{"formula": "(0 0 1) monoclinic Rh3Ni2CuAl6 surface", "sg": "No. 12", "case": "d_slab = 18.7 Å", "xc": "HLE17", "D(E) averaged from about 0.2 eV below to about 0.2 eV above E_F [states/eV per atom]": 0.411}
{"formula": "monoclinic InGa2Al3Sb6", "sg": "No. 8", "case": "Hg-for-Ga substitution (site 2 of 2), 1-in-6 replacement", "xc": "DFT-PBEsol", "computed widest band gap in the vicinity of the Fermi level [eV]": 0.296, "computed HOMO-LUMO gap [eV]": 0.000}
{"formula": "trigonal HfNi2As2", "sg": "No. 164", "case": "neutral As-site vacancy, 30 atoms per supercell", "xc": "DFT (r2SCAN)", "average nearest-neighbor outward relaxation at the defect site [Å]": -0.436, "maximum atomic displacement in the host lattice [Å]": 2.064}
{"formula": "half-Heusler NiMnSb", "sg": "No. 216", "case": "Cu-for-Ni substitution, 1-in-8 replacement", "xc": "DFT-PBEsol", "D(E) averaged from about 0.4 eV below to about 0.4 eV above E_F [states/eV per atom]": 0.312, "degree of spin polarisation around E_F [%]": 48.87, "cell spin magnetic moment [Bohr magnetons]": 32.99, "largest single-site spin moment (m_max) [Bohr magnetons]": 3.713}
{"formula": "beta-lithium ferrophosphate", "case": "neutral Fe-site vacancy, 28-atom supercell, referenced to the pure elements", "xc": "DFT (r2SCAN)", "remark": "doubtful", "defect formation enthalpy ΔH_f [eV]": 1.29}
{"formula": "orthorhombic CrAl2", "sg": "No. 63", "case": "neutral Al-site vacancy (next to 10 Al and 4 Cr), 48 atoms per supercell", "xc": "BEEF-vdW", "D(E) averaged from about 0.4 eV below to about 0.4 eV above E_F [states/eV per atom]": 0.482, "degree of spin polarisation around E_F [%]": 0.35, "cell spin magnetic moment [Bohr magnetons]": 0.120, "largest single-site spin moment (m_max) [Bohr magnetons]": 2.181}
{"formula": "hexagonal Ru4Rh3", "sg": "No. 176", "case": "neutral Rh on the Ru site (next to 5 Rh and 7 Ru), 28-site supercell, μ_Ru at the Ru-rich limit", "xc": "SevenNet-0 (machine-learned potential)", "defect formation enthalpy ΔH_f [eV]": -0.16}
{"formula": "monoclinic Y5SbSe4", "sg": "No. 12", "case": "P-for-Se substitution (site 2 of 2), 1-in-20 replacement", "xc": "DFT (LDA)", "remark": "doubtful: it includes the strain energy of another functional's geometry", "substitutional energy [eV]": -0.12}
{"formula": "orthorhombic TiRhPdCu", "sg": "No. 47", "case": "neutral Ti-site vacancy, 32-atom supercell, referenced to the pure elements", "xc": "DFT (r2SCAN)", "defect formation enthalpy ΔH_f [eV]": 3.04}
{"formula": "monoclinic SrAl6HfO12", "sg": "No. 5", "case": "neutral Al-site vacancy (site 4 of 4), 40 atoms per supercell", "xc": "DFT (r2SCAN)", "cell spin magnetic moment [Bohr magnetons]": 3, "largest single-site spin moment (m_max) [Bohr magnetons]": 0.455}
{"formula": "tetragonal Nb5MoPt2", "sg": "No. 115", "xc": "DFT (r2SCAN)", "formation enthalpy [eV per atom]": -0.41}
{"formula": "tetragonal Ba2SrCaBi2", "sg": "No. 115", "xc": "hybrid DFT (HSE06)", "V/N [Å³/atom]": 41.5}
{"formula": "monoclinic PbCd3SnTe5", "sg": "No. 8", "xc": "PET-OMat-S (machine-learned potential)", "V/N [Å³/atom]": 31.0}
{"formula": "tetragonal KCuO", "sg": "No. 139", "case": "Tl-for-K substitution, 1-in-12 replacement", "xc": "WC", "substitutional energy [eV]": 1.58}
{"formula": "monoclinic Cs2Mg2Zn6As3P3", "sg": "No. 5", "xc": "DFT (r2SCAN)", "density ρ [g cm⁻³]": 4.586, "⟨d_NN⟩ [Å]": 2.616, "lattice parameter along the a axis [Å]": 8.275, "length of lattice vector b [Å]": 21.19, "cell parameter along the c axis [Å]": 5.914, "interaxial angle β in the conventional cell [°]": 134.3}
{"formula": "(10-10) rhombohedral Ru5Rh surface", "sg": "No. 155", "case": "d_slab = 6.7 Å", "xc": "r2SCAN+D3(BJ)", "remark": "doubtful: it includes the strain energy of another functional's geometry", "E_surf [J m-2]": 3.94}
{"formula": "monoclinic In2Al3PAs4", "sg": "No. 8", "xc": "DFT (r2SCAN)", "formation enthalpy [eV per atom]": -0.54}
{"formula": "triclinic InGa3PSb3", "sg": "No. 1", "xc": "hybrid DFT (HSE06)", "computed HOMO-LUMO gap [eV]": 0.000}
{"formula": "Pd7Ni5", "case": "thin (100)-oriented layer, slab thickness of about 11 Å", "xc": "DFT (LDA)", "D(E) averaged from about 0.2 eV below to about 0.2 eV above E_F [states/eV per atom]": 1.722, "degree of spin polarisation around E_F [%]": -69.56, "largest single-site spin moment (m_max) [Bohr magnetons]": 0.856}
{"formula": "(0 0 1) tetragonal ZrCrB surface", "sg": "No. 129", "case": "d_slab = 13.4 Å", "xc": "DFT-PBEsol", "E_surf [J m-2]": 1.94}
{"formula": "rhombohedral Ti8C4N3O", "sg": "No. 166", "case": "neutral O interstitial, 32 atoms per supercell", "xc": "DFT (r2SCAN)", "maximum atomic displacement in the host lattice [Å]": 0.187}
{"formula": "orthorhombic Ga4AlP2As3", "sg": "No. 44", "case": "Te-for-As substitution (site 2 of 3), 1-in-15 replacement", "xc": "hybrid DFT (HSE06)", "computed widest band gap in the vicinity of the Fermi level [eV]": 1.826, "computed HOMO-LUMO gap [eV]": 0.000}
{"formula": "(10-10) hexagonal CaCuBi surface", "sg": "No. 186", "case": "d_slab = 4.0 Å", "xc": "hybrid DFT (HSE06)", "computed E_g^dir [eV]": 0.700}
{"formula": "HfNbN2", "sg": "P-6m2", "case": "P substituting for N (next to 3 Hf and 3 Nb), 1 in 24", "xc": "SOGGA", "substitutional energy [eV]": 3.78}
{"formula": "(1 0 0) orthorhombic Ag2SiS3 surface", "sg": "No. 36", "case": "d_slab = 11.4 Å", "xc": "hybrid DFT (HSE06)", "computed energy band gap [eV]": 2.87}
{"formula": "monoclinic Li3H3N2", "sg": "No. 6", "case": "S-for-N substitution (4-fold site), 1-in-8 replacement", "xc": "DFT (r2SCAN)", "largest single-site spin moment (m_max) [Bohr magnetons]": 0.070}
{"formula": "orthorhombic Mg4Co3RhSi2", "sg": "No. 38", "xc": "DFT-PBEsol", "V/N [Å³/atom]": 14.4}
{"formula": "rhombohedral Sc8Si4TeSe3", "sg": "No. 166", "xc": "hybrid DFT (HSE06)", "remark": "doubtful: it includes the strain energy of another functional's geometry", "mixing enthalpy with respect to R-3m Sc2SiTe and R-3m Sc2SiSe [meV per atom]": 13.27}
{"formula": "cubic MgScCu2", "sg": "No. 225", "xc": "PET-OMat-S (machine-learned potential)", "isotropic aggregate V_P [km/s]": 4.957, "isotropic aggregate V_S [km/s]": 2.573, "Θ_D (elastic) [K]": 338.2}
{"formula": "Zr3Ti2TaN6", "sg": "C2/m", "case": "(010) surface, 9.4 Å film", "xc": "PET-OMAD-S (machine-learned potential)", "E_surf [J m-2]": 2.57}
{"formula": "(1 0 0) tetragonal W3Si4 surface", "sg": "No. 139", "case": "d_slab = 6.3 Å", "xc": "DFT-PBEsol", "WF [eV]": 4.61}
{"formula": "(1 0 1) tetragonal TaRh2 surface", "sg": "No. 141", "case": "d_slab = 7.6 Å", "xc": "MACE-MPA-0 (machine-learned potential)", "E_surf [J m-2]": 2.57}